DFT results

| Compound | Symmetry | Case | Method | Remark | Result | expt. |
|---|---|---|---|---|---|---|
| Ba3Al2Ge3 | Cmcm | - | GGA-PBEsol | - | E_form -0.54 eV/atom | - |
| Ce3PuO8 | Cmmm | - | r²SCAN | - | magnetic moment 0.33 μB/atom | - |
| K₂O₄SrZn₂ | Pnna | - | r²SCAN | - | volumetric mass density 4.17 g/cc; energy above the lowest-energy combination of other phases 27 meV/atom; cohesive energy 3.82 eV/atom | - |
| CrF₄₈Ga₈Ta₇ | P1 | - | r²SCAN | - | volumetric mass density 4.68 g/cc; energy above the lowest-energy combination of other phases 75 meV/atom; cohesive energy 4.94 eV/atom | - |
| stannite CdCu₂SnTe₄ | - | - | r2SCAN+rVV10 | - | m*_DOS,e 0.29 m_e; valence-band DOS effective mass 1.35 m_e; smallest splitting between the lowest and next conduction bands near the conduction band minimum 1.50 eV; smallest principal value of the conduction-band effective mass tensor 0.17 m_e; electron effective mass in the heaviest direction 0.20 m_e; magnitude of the exchange splitting of the conduction band edge 0.00 eV | - |
| benitoite-type CaKO₉P₃ | - | - | r²SCAN | - | shear modulus 22 GPa; tensile modulus 58 GPa | - |
| Au₅LiZn₂ | Pbam | - | r²SCAN | - | incompressibility 118 GPa | - |
| Cd₃O₂S | Cc | - | HSE06 with spin-orbit coupling | - | calculated electronic band gap 1.14 eV | - |
| KO₃P | Pnma | (001) surface plane | DD-RSH-CAM, as a correction to r2SCAN | the crystal distorts in a learned potential | electron affinity χ calculated with DD-RSH-CAM -0.40 eV; DD-RSH-CAM ionization potential of the most stable surface 9.71 eV | - |
| Cl₃GePr₃ | I4₁32 | - | r2SCAN+rVV10 | - | mean atomic volume 28.8 Å³/atom | - |
| HfO₆V₂ | C2/m | - | r2SCAN+U | - | E_f(V_O) at the surface 4.71 eV | - |
| F₁₃Na₅Zr₂ | C2/m | - | a learned potential, on slabs that it relaxed and DFT didn't | - | area-weighted surface energy of the Wulff shape (MLIP-relaxed slabs, no DFT relaxation) 0.467 J/m²; area fraction of the dominant facet family in the Wulff shape (MLIP-relaxed slabs, no DFT relaxation) 23 %; flatness of the Wulff construction from slabs optimized with a machine-learned interatomic potential and not with DFT 1.16; equilibrium crystal shape (ECS) elongation from MLFF-relaxed slabs without DFT relaxation 1.04; Wulff particle sphericity Ψ (surface slabs relaxed by a machine-learning force field, not DFT) 0.93 | - |
| CeIr2B | I41/amd | - | r²SCAN | - | E_form -0.80 eV/atom | - |
| As₂Co | P2₁/c | - | r2SCAN+rVV10 | - | calculated electronic band gap 0.24 eV | band gap = 0.35 eV (thermal gap, approximate) |
| Ir₃La | R-3m | - | r²SCAN | - | shear modulus 45 GPa; tensile modulus 126 GPa | - |
| AsCd₂Sb₃Sn₂ | C2 | (11-1) surface plane | r²SCAN | on the CdSnSbAs side of (11−1), nearest to Sb and Sn | r2SCAN activation energy for H₂O dissociation from the gas phase 0.40 eV; r2SCAN H₂O* dissociation barrier 0.98 eV; r2SCAN transition-state energy for H₂O dissociation 0.4 eV; final-state energy for H₂O dissociation onto adjacent sites (r2SCAN) -0.33 eV | - |